PET-MAD-S 1.6 (machine-learned potential) predicts that Va<sub>Te</sub><sup>0</sup> in rhombohedral SnPbSe<sub>2</sub>Te (#160) (supercell size: 35 atoms, reference: pure elements) (remark: doubtful: it includes the strain energy of another functional's geometry) has a formation energy of 0.66 eV. r²SCAN+D3(BJ) gives a neutral Al interstitial in GaAl4As3Sb2 (Cm) (30-atom cell, from the pure elements) (remark: doubtful: it includes the strain energy of another functional's geometry) a formation energy of 2.81 eV. r2SCAN meta-GGA predicts that a neutral Cd-on-Cu antisite defect in Cu2CdTiS4 (I-42m, No. 121) (32-atom supercell, elemental reference states) (remark: doubtful: it includes the strain energy of another functional's geometry) has a formation energy of 0.52 eV. TPSS gives Mg<sub>Zn</sub><sup>0</sup> in rhombohedral ordered Mg<sub>0.5</sub>Zn<sub>0.5</sub>O (#166) (supercell size: 32 atoms, reference: pure elements) (remark: doubtful: it includes the strain energy of another functional's geometry) a formation energy of -2.92 eV. GGA-PBEsol gives Va<sub>S</sub><sup>0</sup> in rhombohedral ordered Hg<sub>0.5</sub>Zn<sub>0.5</sub>S<sub>0.5</sub>Se<sub>0.5</sub> (#160) (supercell size: 28 atoms, reference: pure elements) a formation energy of 1.74 eV. vdW-DF2 gives Va<sub>Ti</sub><sup>0</sup> in tetragonal NbTiC<sub>2</sub> (#123) (supercell size: 32 atoms, reference: pure elements) (remark: doubtful: it includes the strain energy of another functional's geometry) a formation energy of 5.00 eV. GGA-PBEsol gives H<sub>i</sub><sup>0</sup> in tetragonal ordered W<sub>0.75</sub>Mo<sub>0.25</sub>O<sub>3</sub> (#75) (supercell size: 32 atoms, reference: pure elements) a formation energy of 2.30 eV. SevenNet-l3i5 (machine-learned potential) gives Va<sub>La</sub><sup>0</sup> (site 1 of 2) in trigonal GaAl<sub>2</sub>La<sub>3</sub>O<sub>9</sub> (#164) (supercell size: 45 atoms, reference: pure elements) a formation energy of 10.93 eV. GGA-PBEsol gives Va<sub>Au</sub><sup>0</sup> (11-fold site) in rhombohedral ordered Li<sub>2</sub>AuSi<sub>0.5</sub>Sn<sub>0.5</sub> (#160) (supercell size: 32 atoms, reference: pure elements) a formation energy of 1.79 eV. PBE+D3(BJ) predicts that Cu<sub>i</sub><sup>0</sup> in trigonal WTaSSe<sub>3</sub> (#156) (supercell size: 24 atoms, reference: pure elements) has a formation energy of 0.59 eV. MACE-MPA-0 (machine-learned potential) predicts that Va<sub>Al</sub><sup>0</sup> in rhombohedral BAlSb<sub>2</sub> (#160) (supercell size: 28 atoms, reference: pure elements) has a formation energy of 0.26 eV. rev-vdW-DF2 gives Hg<sub>Mg</sub><sup>0</sup> (8-fold site) in hexagonal ordered Mg<sub>0.625</sub>Hg<sub>0.375</sub> (#193) (32-atom host supercell, Mg-rich regime) (remark: doubtful: it includes the strain energy of another functional's geometry) a formation energy of 1.06 eV.